Bi on Y's site in cubic Y2O3 (Ia-3) (on the Y site with 6 O neighbours at a mean 2.28 Å, net spin 0 μB at charge +2 and 1 μB at charge +1) was studied in DD-r²SCAN (remark: one charge is never the lowest (negative U); the host also self-traps holes; such values missed their lab check), where its luminescence band width at 0 K for capture of a hole by the defect with charge +1 equals 0.64 eV.
the surface reaction SiHCl3* → SiHCl2* + Cl* on CsCl-type RuSi (110), Ru/Si-terminated, carrying 14.4 Si per nm² beforehand (simulation cell of 0.97 nm² in the surface plane) was studied in harmonic transition-state theory on RPBE//rev-vdW-DF2 (remark: the surface itself rearranges), where its log10 kb (s⁻¹ per site, unit coverages) at 300 °C equals -0.2 and its log10 of the reaction probability per gas-surface collision at 300 °C equals -14.5.